[DFT-LDA] ordered Ag2S0.5Se0.5 [P4mm] (remark: without LO-TO splitting): ω_max(Γ) = 290 1/cm
[r2SCAN+D3(BJ)-ATM+SOC] IrAl2 [Pmmm]: N(E) within ~0.2 eV of EF = 0.300 states/eV per atom
[r²SCAN] CuMnCr10 [C2/m] (remark: doubtful): atomic volume = 13.2 Å^3/atom
[PET-MAD-S 1.6 (machine-learned potential)] Ga2Al2N3P [Cm]: atomic volume = 12.9 Å^3/atom
[SevenNet-0 (machine-learned potential)] ordered PbCdS1.5Te0.5 [Pm]: incompressibility = 31 GPa
[r2SCAN+rVV10] PbCoFeCr [F-43m]: computed energy gap = 0.00 eV
[rVV10] Ni2GeO6 [C2/m]: atomic volume = 10.5 Å^3/atom
[HSE] ordered ZrTa0.5Nb0.5O4F [P2], +2.25% biaxial strain in the (001) plane: atomic volume = 13.6 Å^3/atom
[GGA-PBEsol] AcKSeTe [R3m]: average electron effective mass = 0.51 m0
[r²SCAN] Al2Hf [Cmmm]: mass per unit volume = 7.369 g/cm³, average nearest-neighbor distance = 2.806 angstrom, unit-cell parameter a = 4.025 angstrom, cell parameter along the b axis = 12.59 angstrom, unit cell dimension c = 4.135 angstrom, average Hf-site bond length (12 nearest neighbors) = 2.927 angstrom [experimental value: Al2Hf (P63/mmc): density 7.532 g/cm³ (X-ray)]
[GGA-PBEsol] ordered Cs0.5Na0.5MgSb0.25As0.75 [I4mm] (remark: doubtful): ⟨ε∞⟩ = 7.549, isotropically averaged refractive index n(λ → ∞) = 2.748
[GGA-PBEsol] AgSn2 [I4/mcm]: unit-cell parameter a = 6.977 angstrom, unit cell dimension c = 5.659 angstrom, mass per unit volume = 8.326 g/cm³, average nearest-neighbor distance = 2.938 angstrom